First-principles data

RPBE at r2SCAN's lattice gives the complex formed by a Be substitutional on Ga and an As substitutional on N in gallium mononitride (charge 0, Cs symmetry) an average Be–N bond length over 3 bonds to the defect Be of 1.721 Å.